Simulation summary

r²SCAN+U run on GaTi7F24 (space group P-1) finished: maximum local magnetic moment = 0.72 μB, net magnetization = 0.19 T, FM stabilisation energy against the most favourable competing order = 2 meV per magnetic atom
r²SCAN run on L21-Ni2TiAl, (1 1 0) facet (remark: on (110), with the saddle 0.45 eV below the gas) finished: r2SCAN activation energy for NH3 dissociation from the gas phase = 0.00 eV
r²SCAN run on nickel germanide Ni5Ge3 (space group C2/c), (3 3 -1) facet, spin-unpolarized finished: E_vac − E_F = 4.89 eV
r²SCAN+rVV10 run on aluminum niobium oxide AlNbO3 (space group R-3) (remark: the magnetic order is undecided) finished: net spin moment = 0.00 μB/atom
r²SCAN run on zinc zirconium niobium oxide ZnZrNb2O8 (space group P2) finished: average volume per atom = 11.7 Å^3/atom
r²SCAN run on zinc tin oxide Zn26SnO27 (space group F-43m), temperature: 300, carriers: electrons, doping: 19 finished: second-best-axis μ_n at 300 K computed with AMSET = 11 cm2/V·s, ratio of POP to total scattering rate for electrons in the pristine crystal at T = 300 K = 79 %, intrinsic electron–polar-phonon scattering rate at 300 K = 70.5 per ps, electron mobility at n = 10¹⁹ cm⁻³ and 300 K (AMSET) = 10 cm2/V·s, electrical conductivity at an electron concentration of 10¹⁹ cm⁻³ and 300 K (AMSET) = 16 S/cm, peak n-type thermoelectric power factor S²σ at 300 K along the most favorable axis, from AMSET = 29.6 μW/(cm K²)
r²SCAN+rVV10 run on palladium phosphide Pd15P2 (space group R-3), (21-31) facet finished: E_surf = 1.87 J m-2
OFR2 run on Mg4Cu (space group I4/m) finished: net spin moment = 0.00 μB/atom